[DFT-r2SCAN] CaPd4Ag2 in I4/mmm: mean atoms-in-molecules (AIM) charge on Ca = 1.42 e, mean atoms-in-molecules (AIM) charge on Pd = -0.36 e, mean atoms-in-molecules (AIM) charge on Ag = 0.02 e
[r2SCAN+rVV10] monoclinic NaHgAlCl4 in P21/m: mean atoms-in-molecules (AIM) charge on Na = 0.90 e, mean atoms-in-molecules (AIM) charge on Hg = 0.03 e, mean atoms-in-molecules (AIM) charge on Al = 2.46 e, mean atoms-in-molecules (AIM) charge on Cl = -0.84 e
[DFT-r2SCAN] monoclinic Sc2MnGe2 in C2/m: mean atoms-in-molecules (AIM) charge on Sc = 1.49 e, mean atoms-in-molecules (AIM) charge on Mn = 0.06 e, mean atoms-in-molecules (AIM) charge on Ge = -1.52 e
[DFT-r2SCAN] K2NiF4-type Ca2SiO4: mean atoms-in-molecules (AIM) charge on Ca = 1.57 e, mean atoms-in-molecules (AIM) charge on Si = 3.34 e, mean atoms-in-molecules (AIM) charge on O = -1.62 e